* reactant adduct of the vapor-phase abstraction step PtCl2(CO)2 + SiH3 → PtCl(CO)2 + SiH3Cl, multiplicity = 2: PBE0-D3(BJ)//ωB97X-D3(BJ) (remark: not checked against measurements; strong spin-orbit coupling is left out) enthalpy change from the free reactants at 298 K -58.0 kJ/mol
* product complex for the gas-phase ligand-exchange reaction SiH2Cl2 + Al(CH3)3 → SiHCl2CH3 + AlH(CH3)2, singlet spin state: ωB97M-V//ωB97X-D3(BJ) (remark: not checked against measurements) enthalpy change from the free reactants at 298 K -49.0 kJ/mol
* the reactant complex of the gas-phase reaction MoOF4 + Si(NH2)4 → MoO(NH2)F3 + SiF(NH2)3, singlet; second reactant: a molecular model of an amino group; surface modeled: silicon nitride: PW6B95-D3(BJ)//ωB97X-D3(BJ) (remark: not checked against measurements) enthalpy change from the free reactants at 298 K -98.0 kJ/mol
* gas-phase encounter complex of MoCl5 and C6H5OH leading to Mo(OC6H5)Cl4 and HCl, doublet; second reactant: a molecular model of a phenolic hydroxyl; surface modeled: an oxidised carbon mask, or a resist: PW6B95-D3(BJ)//ωB97X-D3(BJ) (remark: not checked against measurements) enthalpy change from the free reactants at 298 K -50.2 kJ/mol
* reaction intermediate of CuCl + Al(CH3)3 → Cu(CH3) + Al(CH3)2Cl (ligand exchange, gas phase), singlet, with both the reactant and the product bonds: r²SCAN-D4//ωB97X-D3(BJ) (remark: not checked against measurements) enthalpy change from the free reactants at 298 K -172.8 kJ/mol
* product complex for the gas-phase ligand-exchange reaction NbF5 + Si2H6 → NbHF4 + SiH3SiH2F, singlet spin state: r²SCAN-D4//ωB97X-D3(BJ) (remark: not checked against measurements) enthalpy change from the free reactants at 298 K 26.9 kJ/mol
* prereaction complex for the ligand exchange RhCl3(g) + Al(C2H5)3(g) → Rh(C2H5)Cl2(g) + Al(C2H5)2Cl(g), singlet spin state: ωB97M-V//ωB97X-D3(BJ) (remark: not checked against measurements; a ground state's spin is unsure) enthalpy change from the free reactants at 298 K -124.2 kJ/mol
* prereaction complex for the ligand exchange MoO2F2(g) + AlH(CH3)2(g) → MoH(O)2F(g) + Al(CH3)2F(g), singlet spin state: ωB97M-V//ωB97X-D3(BJ) (remark: not checked against measurements) enthalpy change from the free reactants at 298 K -132.4 kJ/mol
* reactant complex of the gas-phase reaction MoCp2 + Si(NH2)4 → MoH(NHSi(NH2)3)Cp2, triplet; second reactant: a molecular model of an amino group; surface modeled: silicon nitride: PBE0-D3(BJ)//ωB97X-D3(BJ) (remark: not checked against measurements) enthalpy change from the free reactants at 298 K -24.6 kJ/mol
* reactant complex of the gas-phase oxidative addition Ir(acac)(CO) + N2H4 → Ir(acac)(NH2)2(CO), singlet; acac: acetylacetonate: ωB97M-V//ωB97X-D3(BJ) (remark: not checked against measurements) enthalpy change from the free reactants at 298 K -206.0 kJ/mol
* reactant complex of the gas-phase reaction Hf(CH3O)3Cp + SiH3NHSiH3 → Hf(N(SiH3)2)(CH3O)3 + CpH, singlet; second reactant: a molecular model of an imide bridge; surface modeled: silicon nitride: ωB97M-V//ωB97X-D3(BJ) (remark: not checked against measurements) enthalpy change from the free reactants at 298 K -34.2 kJ/mol
* product complex for the gas-phase ligand-exchange reaction RhF6 + AlCl3 → RhClF5 + AlCl2F, 2S + 1 = 4: r²SCAN-D4//ωB97X-D3(BJ) (remark: not checked against measurements) enthalpy change from the free reactants at 298 K -204.4 kJ/mol
* prereaction complex for the ligand exchange Al(CH3)2Cl(g) + AlI3(g) → Al(CH3)ClI(g) + Al(CH3)I2(g), singlet spin state: ωB97M-V//ωB97X-D3(BJ) (remark: not checked against measurements) enthalpy change from the free reactants at 298 K -118.9 kJ/mol
* prereaction complex for gas-phase formation of Al(HCOO)(CH3)2 and CH4 from Al(CH3)3 and HCOOH by protonolysis, singlet spin state: PW6B95-D3(BJ)//ωB97X-D3(BJ) (remark: not checked against measurements) enthalpy change from the free reactants at 298 K -77.8 kJ/mol
* product complex of the gas-phase reaction Hf(CH3O)3Cp + SiH3OH → Hf(OSiH3)(CH3O)2Cp + CH3OH, singlet; second reactant: a molecular model of a lone silanol, in its smallest model; surface modeled: silica: PW6B95-D3(BJ)//ωB97X-D3(BJ) (remark: not checked against measurements) enthalpy change from the free reactants at 298 K -58.6 kJ/mol
* the product complex of the gas-phase ligand exchange Ir(acac)(CO)2 + SiH2I2 → IrI(CO)2 + SiH2IOC(CH3)(CHC(CH3)(O)), singlet; acac: acetylacetonate: PBE0-D3(BJ)//ωB97X-D3(BJ) (remark: not checked against measurements) enthalpy change from the free reactants at 298 K -89.0 kJ/mol
* product complex for the gas-phase protonolysis reaction Rh(CH2CHCH2)3 + CH3OH → Rh(CH2CHCH2)2(CH3O) + CH3CHCH2, singlet spin state: r²SCAN-D4//ωB97X-D3(BJ) (remark: not checked against measurements) enthalpy change from the free reactants at 298 K 4.7 kJ/mol
* product complex for the gas-phase ligand-exchange reaction IrF6 + SiCl4 → IrClF5 + SiCl3F, 2S + 1 = 4: PW6B95-D3(BJ)//ωB97X-D3(BJ) (remark: not checked against measurements; strong spin-orbit coupling is left out) enthalpy change from the free reactants at 298 K -101.8 kJ/mol
* product complex of the gas-phase reaction Hf(CH3O)(MeCp)2(CH3) + Si(NH2)4 → Hf(NHSi(NH2)3)(MeCp)2(CH3) + CH3OH, singlet; second reactant: a molecular model of an amino group; surface modeled: silicon nitride: ωB97M-V//ωB97X-D3(BJ) (remark: not checked against measurements) enthalpy change from the free reactants at 298 K 20.6 kJ/mol
* product complex of the gas-phase reaction HfCpCl3 + Si(NH2)4 → Hf(NH2)CpCl2 + SiCl(NH2)3, singlet; second reactant: a molecular model of an amino group; surface modeled: silicon nitride: r²SCAN-D4//ωB97X-D3(BJ) (remark: not checked against measurements) enthalpy change from the free reactants at 298 K -83.5 kJ/mol
* the reactant complex of the gas-phase protolysis Co(tmeda)Cl2 + N2H4 → Co(NH2NH)(tmeda)Cl + HCl, quartet; tmeda: tetramethylethylenediamine: PW6B95-D3(BJ)//ωB97X-D3(BJ) (remark: not checked against measurements) enthalpy change from the free reactants at 298 K -69.3 kJ/mol
* product complex of the gas-phase ligand exchange SiH3N(CH3)2 + Al(C2H5)3 → SiH2(CH2CH3)(N(CH3)2) + AlH(C2H5)2, singlet spin state: ωB97M-V//ωB97X-D3(BJ) (remark: not checked against measurements) enthalpy change from the free reactants at 298 K -117.0 kJ/mol
* product complex for the gas-phase ligand-exchange reaction IrCl(CO)3 + AlH3 → IrH(CO)3 + AlH2Cl, singlet spin state: r²SCAN-D4//ωB97X-D3(BJ) (remark: not checked against measurements) enthalpy change from the free reactants at 298 K -232.9 kJ/mol
* reactant complex of the gas-phase protolysis Cu(Me-amd) + N2H4 → Cu(NH2NH) + HMe-amd, singlet; HMe-amd: N,N'-dimethylacetamidine, Me-amd: N,N'-dimethylacetamidinate: ωB97M-V//ωB97X-D3(BJ) (remark: not checked against measurements) enthalpy change from the free reactants at 298 K -128.7 kJ/mol
* product complex for the gas-phase silylation reaction NbF5 + SiHCl3 → Nb(SiCl3)F4 + HF, singlet spin state: PW6B95-D3(BJ)//ωB97X-D3(BJ) (remark: not checked against measurements) enthalpy change from the free reactants at 298 K 118.2 kJ/mol
* product complex for the gas-phase ligand-exchange reaction InF3 + Al(CH3)3 → In(CH3)F2 + Al(CH3)2F, singlet spin state: PBE0-D3(BJ)//ωB97X-D3(BJ) (remark: not checked against measurements) enthalpy change from the free reactants at 298 K -354.6 kJ/mol
* product complex for the gas-phase ligand-exchange reaction MoF5 + Al(CH3)2Cl → MoClF4 + Al(CH3)2F, multiplicity = 2: ωB97M-V//ωB97X-D3(BJ) (ωB97X-V for some structures) (remark: not checked against measurements) enthalpy change from the free reactants at 298 K -170.7 kJ/mol
* intermediate of the gas-phase ligand exchange Cu(hfac)(vtms) + AlH3 → CuH(vtms) + AlH2(hfac), singlet, with both the old and the new bonds; hfac: hexafluoroacetylacetonate, vtms: vinyltrimethylsilane, SiC5H12: ωB97M-V//ωB97X-D3(BJ) (remark: not checked against measurements) enthalpy change from the free reactants at 298 K -142.0 kJ/mol
* gas-phase encounter complex of HfI4 and SiH3OH leading to Hf(OSiH3)I3 and HI, singlet; second reactant: a molecular model of a lone silanol, in its smallest model; surface modeled: silica: ωB97M-V//ωB97X-D3(BJ) (remark: not checked against measurements) enthalpy change from the free reactants at 298 K -64.9 kJ/mol
* prereaction complex for the insertion NbF5(g) + SiCl2(g) → Nb(SiCl2F)F4(g), singlet spin state: r²SCAN-D4//ωB97X-D3(BJ) (remark: not checked against measurements) enthalpy change from the free reactants at 298 K -62.2 kJ/mol
* prereaction complex for the insertion SiHCl3(g) + SiH2(g) → SiH3SiCl3(g), singlet spin state: ωB97M-V//ωB97X-D3(BJ) (remark: not checked against measurements) enthalpy change from the free reactants at 298 K -29.2 kJ/mol
* prereaction complex for gas-phase formation of Cu(HCOO) and HI from CuI and HCOOH by protonolysis, singlet spin state: ωB97M-V//ωB97X-D3(BJ) (remark: not checked against measurements) enthalpy change from the free reactants at 298 K -108.7 kJ/mol